First-principles data

- Ba8 P3 Sb1 (Amm2, orthorhombic): r2SCAN mean bond length at the P site for 9-fold coordination 3.520 Å